Crystal & Space group & System & Method & Remark & Result \\
\hline
Al$_{3}$InRh$_{4}$ & P4/mmm, No. 123 & -1% (001) biaxial strain & TASK & - & electronic density of states near the Fermi level (within about 0.2 eV) 0.272 states/eV per atom \\
Hg3Zn2Se5 & R3m & - & Stillinger-Weber (force field) & - & elastic stiffness c44 17.62 GPa; Poisson's ratio ν$_{H}$ in the Hill approximation 0.332; longitudinal sound speed in the polycrystalline material 3.462 km s⁻¹; polycrystalline shear wave velocity 1.738 km s⁻¹; Debye temperature from elastic constants 196.4 K \\
Ag$_{2}$Ca$_{3}$AsP$_{3}$ & Cm, No. 8 & - & DFT (PBEsol) & - & ΔE$_{f}$ -0.71 eV atom⁻¹ \\
Co$_{7}$Mn & Fm$\bar{3}$m, No. 225 & at a pressure of 6 GPa & OFR2 & - & electronic density of states near the Fermi level (within about 0.2 eV) 1.210 states/eV per atom; spin polarisation of the electronic states near the Fermi level -21.26 %; highest spin moment of any atom 2.377 μB \\
CoIr$_{4}$Zr$_{5}$ & P4/mmm, No. 123 & - & DFT (PBEsol) & - & ΔE$_{f}$ -0.70 eV atom⁻¹ \\
BaCa4Te3Se2 & Cm & - & PET-OMat-S (machine-learned potential) & - & V/N 32.4 Å^3/atom \\
SrGeF$_{6}$ & Fm$\bar{3}$m, No. 225 & - & PBEsol+D3(BJ)-ATM & doubtful & hole eff. mass (directional harmonic avg.) 6.207 mₑ \\
Pt$_{2}$Mo & Immm, No. 71 & - & r2SCAN meta-GGA & - & electronic density of states near the Fermi level (within about 0.2 eV) 0.591 states/eV per atom; average electron speed at the Fermi level 5.547 10⁵ m/s \\
In$_{3}$Co$_{4}$Mn & R$\bar{3}$m, No. 166 & +0.5% (0001) biaxial strain & r2SCAN meta-GGA & doubtful & V/N 14.4 Å^3/atom \\
HgPb$_{2}$O$_{2}$Cl$_{2}$ & C2/m, No. 12 & - & HSE06 hybrid DFT & - & calculated energy gap 3.20 eV \\
Cr$_{3}$NbCN$_{3}$ & P3m1, No. 156 & - & r2SCAN meta-GGA & - & electronic density of states near the Fermi level (within about 0.2 eV) 0.415 states/eV per atom \\
PdGeS & Pca2$_{1}$, No. 29 & -0.75% (010) biaxial strain & DFT (PBEsol) & doubtful: the gap is so narrow that the bands may be inverted & hole eff. mass (directional harmonic avg.) 0.369 mₑ \\
VInO$_{4}$ & I4$_{1}$/a, No. 88 & using the ScVO$_{4}$ cell parameters & SCAN & - & calculated smallest direct gap 2.100 eV \\
SnZnAg$_{2}$S$_{3}$Te & Cm, No. 8 & Cm configuration, 50% heteroatomic pairs & PET-OMat-S (machine-learned potential) & - & ΔE$_{f}$ -0.30 eV atom⁻¹ \\
CdFe$_{3}$ & Pm$\bar{3}$n, No. 223 & - & PET-OMat-S (machine-learned potential) & - & V/N 14.0 Å^3/atom \\
Ni$_{4}$TiZrHfAs$_{3}$P & Pm, No. 6 & -1% (001) biaxial strain & MACE-MPA-0 (machine-learned potential) & - & V/N 15.2 Å^3/atom \\